Ti2GeO6 in C2, #5; rigid-ion Morse (force field) (remark: doubtful); wavenumber of the lowest-lying optical phonon at the Brillouin zone centre (negative if imaginary): 13.84 cm-1
Al2AsP in P3m1, #156, biaxial ε∥ = +3%, (10-10) plane; GFN1-xTB (tight binding); wavenumber of the lowest-lying optical phonon at the Brillouin zone centre (negative if imaginary): 70.05 cm-1
BaLuAl4Ge4 in P2/m; SevenNet-0 (machine-learned potential); wavenumber of the lowest-lying optical phonon at the Brillouin zone centre (negative if imaginary): 23.00 cm-1
L10 PtNi in P4/mmm, #123; PBEsol; wavenumber of the lowest-lying optical phonon at the Brillouin zone centre (negative if imaginary): 193.5 cm-1
CrFeAs2 in P-3m1, #164; MACE-MPA-0 (machine-learned potential) (remark: doubtful: it relaxed to a cell whose proportions differ from the given one's by over 8%); wavenumber of the lowest-lying optical phonon at the Brillouin zone centre (negative if imaginary): 150.7 cm-1
GaN, biaxial ε∥ = -1%, (0001) plane; r²SCAN; wavenumber of the lowest-lying optical phonon at the Brillouin zone centre (negative if imaginary): 141.3 cm-1
Mg7S6Se in Imm2, #44; PET-OMat-S (machine-learned potential); wavenumber of the lowest-lying optical phonon at the Brillouin zone centre (negative if imaginary): 48.45 cm-1
Mg2ZnO3 in I4/mmm, +1.6% uniaxial strain along [100], other dimensions held; SevenNet-0 (machine-learned potential); wavenumber of the lowest-lying optical phonon at the Brillouin zone centre (negative if imaginary): 147.5 cm-1
isoferroplatinum (FePt3); r²SCAN (remark: not the ground state); wavenumber of the lowest-lying optical phonon at the Brillouin zone centre (negative if imaginary): 106.2 cm-1
AsTaO4 in Cmmm, #65, keeping the SbTaO4 lattice; PBEsol; wavenumber of the lowest-lying optical phonon at the Brillouin zone centre (negative if imaginary): -270.9 cm-1; mean clamped-ion dielectric constant: 8.144
Cd4HgSe5 in Cm, #8; MACE-MPA-0+D3(BJ) (machine-learned potential); wavenumber of the lowest-lying optical phonon at the Brillouin zone centre (negative if imaginary): 21.65 cm-1
InGaN2 in R-3m, #166, keeping the InAlN2 lattice; PET-OMat-S (machine-learned potential); wavenumber of the lowest-lying optical phonon at the Brillouin zone centre (negative if imaginary): 141.7 cm-1